Computed values

PET-MAD-S 1.6 (machine-learned potential) gives Ti2NbZn [I4/mmm] a formation energy of -0.06 eV/atom.
LDA gives orthorhombic In4GaP4Sb [Imm2] (remark: doubtful: it includes the strain energy of another functional's geometry) a formation energy of -0.17 eV/atom.
HSE06 gives tetragonal Ga2S2Te [I41md] a formation energy of -0.68 eV/atom.
GAM predicts that AgNi4Sn [F-43m] has a formation energy of -0.05 eV/atom.
r2SCAN predicts that tetragonal Zr3PdHg4 [I4/mmm] has a formation energy of -0.17 eV/atom.
LDA predicts that YWO4 [C2/c] (remark: doubtful: it includes the strain energy of another functional's geometry) has a formation energy of -3.16 eV/atom.
HSE06 gives rhombohedral Ca4Ga2Al [R-3m] (remark: doubtful: it includes the strain energy of another functional's geometry) a formation energy of -0.27 eV/atom.
HSE06 predicts that orthorhombic Fe2BiSbO8 [Immm] (remark: not the ground state) has a formation energy of -1.32 eV/atom.
PBEsol predicts that orthorhombic Ta4Nb2MoWCo4 [Amm2] has a formation energy of -0.19 eV/atom.
MS-PBEl gives triclinic Hf2Zr2SO5 [P1] (remark: doubtful: it includes the strain energy of another functional's geometry) a formation energy of -2.61 eV/atom.
OFR2 predicts that orthorhombic La3Pd [Cmcm] (remark: doubtful: it includes the strain energy of another functional's geometry) has a formation energy of -0.40 eV/atom.
HSE06 predicts that monoclinic Ag4CdGe2S7 [Cc] (remark: doubtful: it includes the strain energy of another functional's geometry) has a formation energy of -0.38 eV/atom.
PET-OMat-S (machine-learned potential) predicts that Pd25Ge9 [P-3] has a formation energy of -0.46 eV/atom.
r2SCAN gives tetragonal YSc2Ni3 [P4/mmm] a formation energy of -0.42 eV/atom.
r²SCAN+rVV10 predicts that tetragonal MoOI4 [I4/m] has a formation energy of -0.89 eV/atom.
SCAN gives orthorhombic V2SeS [Pmc21] (remark: doubtful: it includes the strain energy of another functional's geometry) a formation energy of -0.81 eV/atom.